Simulation summary

r²SCAN run on Sc7Pd2TeSe (Imm2) finished: formation energy = -0.92 eV/atom
r²SCAN run on Y4Pd2Zn5 (P2/m) finished: formation energy = -0.50 eV/atom